DFT results

HSE06 + Boltzmann transport with a constant mean free path gives the Hf-Sn compound HfSn [P2₁3, No. 198] (r²SCAN geometry) (remark: the same calculation in r2SCAN missed its lab check; the lattice has imaginary phonons at 295 K in one or more functionals) a Hall carrier concentration n_H at 295 K (from the magnitude of the mean R_H) of 3.02 ×10²² cm⁻³ and a carrier Hall mobility normalised to a mean free path of 1 nm at 295 K of 1.31 cm²/Vs.
PBEsol + Boltzmann transport with a constant mean free path predicts that B2 CaPd (r²SCAN geometry) (remark: the same calculation in r2SCAN missed its lab check) has a Hall carrier concentration n_H at 295 K (from the magnitude of the mean R_H) of 5.44 ×10²² cm⁻³ and a carrier Hall mobility normalised to a mean free path of 1 nm at 295 K of 0.693 cm²/Vs.